Calculated properties

ωB97M-V/SMD//B3LYP-D4 predicts that the aqueous cleavage of the Si-O bond of Si-OH at a corner of the cube Si8O12, whose other corners bear H (a cluster model of SiO2) by HF (associative attack at 1 molar etchant, with 3 more water molecules included explicitly) (remark: this method missed its lab check; in ωB97M-V/SMD it lies below a neighboring minimum, so is no barrier from that side) has a TS3 free energy vs. free reactants (Si-O bond rupture, 25 °C) of 42.7 kJ/mol.
r2SCAN predicts that anatase TiO2 (I41/amd) with Sb on 3.12% of the Ti sites (9.1×10²⁰ cm⁻³) (periodic array of neutral dopants, at the undoped r2SCAN lattice, no spin-orbit coupling) (remark: the same calculation in HSE06 missed its lab check) has a m_opt,∥c (undoped host, RBA, matched electron concentration) of 6.14 m_0 and a conductivity effective mass perpendicular to c (pristine host, rigid-band model, same electron density) of 0.615 m_0.
optB88-vdW//rev-vdW-DF2 predicts that the reaction SiH3SiH2SiH2* → SiH2SiH2* + SiH3* on Mo/Si-terminated tetragonal MoSi2(110) (remark: the same calculation in rev-vdW-DF2 missed its lab check; a bond is so stretched that an adsorbate may be little more than its pieces) has an activation energy from the adsorbed reactant of 0.37 eV.
RPBE on r2SCAN geometries gives vacancy-mediated Pt diffusion in hexagonal WC (tungsten monocarbide) (P-6m2) (C-site substitutional–vacancy pair, vacancy also on the C site) (remark: not checked against measurements; the host rearranges differently round the pair and the lone vacancy) an Eb(solute–vacancy), with Eb > 0 for attraction of 1.09 eV.
harmonic transition-state theory on optB88-vdW//rev-vdW-DF2 predicts that the reaction Rh(acac)(cod)* → Rh(cod)* + acac* on Rh(111) precovered with 5.1 O per nm² (1.57 nm² cell, acac: acetylacetonate, cod: 1,5-cyclooctadiene) (remark: the same calculation in rev-vdW-DF2 missed its lab check on clean surfaces' barriers; DFT didn't follow the whole path; may be too fast, as any rise to the separated fragments isn't counted) has a log₁₀ of the forward rate constant kf (s⁻¹) at 200 °C of 11.4, a log₁₀ of the forward rate constant kf (s⁻¹) at 300 °C of 12.0, a log₁₀ of the forward rate constant kf (s⁻¹) at 400 °C of 12.4 and a log10(sr) at 300 °C, with sr the reactive sticking coefficient without blocking by the layer of 0.0.
optB88-vdW//rev-vdW-DF2 predicts that CH3CNCH3(ads) → CH3NCCH2(ads) + H(ads) on Al-terminated Ni2Al3(10-11) (remark: not checked against measurements) has an energy change of the surface reaction, each species adsorbed on its own of -0.19 eV.
r2SCAN ΔSCF predicts that the F–C complex (F_C–C_Si) in 4H-carborundum (4H polytype, charge -3, on the Si site with 4 C at 1.89 to 1.90 Å, atom: C with 1 F at 1.42 Å and 3 Si at 1.86 to 1.87 Å, 1.4 Å from the defect) (remark: such values missed their lab check) has a C 1s BE shift referenced to the same crystallographic site in the pristine host of 0.44 eV, a C 1s core-level shift with respect to the site-averaged pristine bulk value of 0.46 eV, a C 1s BE shift due to initial-state effects, relative to the same lattice site in the pristine bulk of 0.21 eV and a final-state term of the C 1s CLS (referenced to the equivalent site in the defect-free bulk) of 0.23 eV.
rev-vdW-DF2 gives the surface reaction CH3CH2OH(ads) + F(ads) → CH3CH2O(ads) + HF(ads) on Ru(0001) bearing 11.8 preadsorbed F per nm² (periodic surface cell of 1.02 square nanometres) (remark: this method missed its lab check on clean surfaces' barriers; it binds differently on the clean surface) a transition-state energy relative to that on the clean surface, both referenced to the gas phase of 1.31 eV.